{"compound": "amorphous InGaZnO_x (In/Ga/Zn molar ratio 3/2/1)", "system": "O atom (of those within 4 Å) whose 1s level changes most at an O vacancy holding two H (charge 0)", "method": "r²SCAN", "remark": "such values missed their lab check; a learned potential made the glass; some sites include a lasting rearrangement of the glass", "mean absolute nuclear quadrupole coupling constant C_Q of oxygen-17 across 8 sites [MHz]": 3.00, "smallest absolute ¹⁷O NQCC (C_Q) of 8 oxygen sites [MHz]": 1.06, "highest absolute value of C_Q(¹⁷O) across 8 sites [MHz]": 4.75, "1σ spread in the magnitude of C_Q(¹⁷O) across 8 sites [MHz]": 1.47}
{"compound": "amorphous In-Zn oxide (In:Zn = 2:1)", "system": "O atom (of those within 4 Å) whose 1s level changes most at an O vacancy holding one H (charge -1; with two electrons trapped on metals)", "method": "HSE06 on r²SCAN geometries", "remark": "such values missed their lab check; a learned potential made the glass; most sites may ionize in a larger cell; some sites aren't minima in HSE06; some sites include a lasting rearrangement of the glass; most sites are probably less stable than at charge +1", "average absolute ¹⁷O quadrupole coupling constant C_Q for the 3 sites where O is bonded to 3 In and 1 Zn [MHz]": 2.46, "site-averaged ¹⁷O quadrupolar coupling magnitude abs(C_Q) over 5 sites bonded to 4 In [MHz]": 2.43}
{"compound": "amorphous InGaZnO_x (In/Ga/Zn molar ratio 1/3/2)", "system": "O atom (of those within 4 Å) whose 1s level changes most at an O vacancy (charge 0)", "method": "r²SCAN", "remark": "such values missed their lab check; a learned potential made the glass; some sites include a lasting rearrangement of the glass", "mean magnitude of the nuclear quadrupole coupling constant C_Q of ¹⁷O over the 4 sites bonded to 1 In, 2 Ga and 1 Zn [MHz]": 2.48, "mean magnitude of the nuclear quadrupole coupling constant C_Q of ¹⁷O over the 3 sites bonded to 1 In, 1 Ga and 1 Zn [MHz]": 5.08}
{"compound": "amorphous InGaZnO_x (In/Ga/Zn molar ratio 4/1/1)", "system": "O atom (of those within 4 Å) whose 1s level changes most at an O vacancy holding one H (charge -1; with two electrons trapped on metals)", "method": "LAK on r²SCAN geometries", "remark": "such values missed their lab check; a learned potential made the glass; most sites may ionize in a larger cell; some sites aren't minima in HSE06; some sites include a lasting rearrangement of the glass; most sites are probably less stable than at charge +1", "mean absolute nuclear quadrupole coupling constant C_Q of oxygen-17 across 23 sites [MHz]": 3.53, "smallest absolute ¹⁷O NQCC (C_Q) of 23 oxygen sites [MHz]": 0.90, "highest absolute value of C_Q(¹⁷O) across 23 sites [MHz]": 5.50, "1σ spread in the magnitude of C_Q(¹⁷O) across 23 sites [MHz]": 1.34, "average absolute ¹⁷O quadrupole coupling constant C_Q for the 3 sites where O is bonded to 2 In and 1 Zn [MHz]": 3.95, "site-averaged ¹⁷O quadrupolar coupling magnitude abs(C_Q) over 6 sites bonded to 3 In [MHz]": 4.79}
{"compound": "amorphous In-Zn-O with In:Zn = 1:3", "system": "O atom (of those within 4 Å) whose 1s level changes most at an O vacancy holding one H (charge -1; with two electrons trapped on metals)", "method": "HSE06 on r²SCAN geometries", "remark": "such values missed their lab check; a learned potential made the glass; most sites may ionize in a larger cell; some sites aren't minima in HSE06; some sites include a lasting rearrangement of the glass; most sites are probably less stable than at charge +1", "average absolute ¹⁷O quadrupole coupling constant C_Q for the 3 sites where O is bonded to 1 In and 3 Zn [MHz]": 2.60, "site-averaged ¹⁷O quadrupolar coupling magnitude abs(C_Q) over 3 sites bonded to 3 Zn [MHz]": 4.10, "site-averaged ¹⁷O quadrupolar coupling magnitude abs(C_Q) over 5 sites bonded to 4 Zn [MHz]": 2.49}
{"compound": "amorphous In-Ga-O with In:Ga = 1:2", "system": "O atom (of those within 4 Å) whose 1s level changes most at an O vacancy holding one H (charge -1; with two electrons trapped on metals)", "method": "LAK on r²SCAN geometries", "remark": "such values missed their lab check; a learned potential made the glass; some sites may ionize in a larger cell; some sites aren't minima in HSE06; some sites include a lasting rearrangement of the glass; most sites are probably less stable than at charge +1", "average absolute ¹⁷O quadrupole coupling constant C_Q for the 3 sites where O is bonded to 2 In and 2 Ga [MHz]": 2.95, "average absolute ¹⁷O quadrupole coupling constant C_Q for the 8 sites where O is bonded to 1 In and 2 Ga [MHz]": 4.54}